DFT results

Ni<sub>2</sub>O<sub>3</sub> (R-3c), (0001) face, slab: large by learned potential, on a structure that it relaxed and DFT didn't => COOH adsorption energy from a machine learning potential (structure relaxed with that potential, not DFT) -2.30 eV, HCOO adsorption energy from a machine learning potential (structure relaxed with that potential, not DFT) 0.39 eV, E<sub>ads</sub>(COOH) − E<sub>ads</sub>(HCOO) (MLIP energies, MLIP-relaxed geometry, no DFT relaxation) -2.685 eV
Zr<sub>2</sub>Fe<sub>3</sub>Si (P6<sub>3</sub>/mmc), (10-12) face, slab: large by learned potential, on a structure that it relaxed and DFT didn't => COOH adsorption energy from a machine learning potential (structure relaxed with that potential, not DFT) -2.10 eV, HCOO adsorption energy from a machine learning potential (structure relaxed with that potential, not DFT) -3.57 eV, E<sub>ads</sub>(COOH) − E<sub>ads</sub>(HCOO) (MLIP energies, MLIP-relaxed geometry, no DFT relaxation) 1.467 eV